ordered Cd₀.₈Zn₀.₂Se [R3m], V_Cd center, site 3a: 0 0 0.2
functional: r2SCAN+rVV10 with HSE06 band edges
(1-/2-) CTL above the VBM: 0.93 eV
(1-/2-) CTL below the CBM: 0.64 eV

HfSnS₃ (hafnium tin sulfide) [Pnma], Sn_Hf center
functional: DFT-HSE06
(0/1-) CTL above the VBM: 1.41 eV
(0/1-) CTL below the CBM: 0.26 eV
(1-/2-) CTL above the VBM: 1.43 eV
(1-/2-) CTL below the CBM: 0.24 eV